Simulation summary

[r2SCAN] Ba2HfVS6 [Fm-3m]: band centre from the Fermi level (filled shells, S 3p) = -2.55 eV
[r2SCAN shifted to the HSE06 gap] trigonal Cu₂GaAlO₄ [P3̄m1]: refractive index at 589 nm (across c) = 2.35, refractive index at 589 nm (along c) = 2.02